Calculated properties

- TcBi3O7 [No. 4]: r2SCAN net spin moment 0.18 Bohr magnetons per atom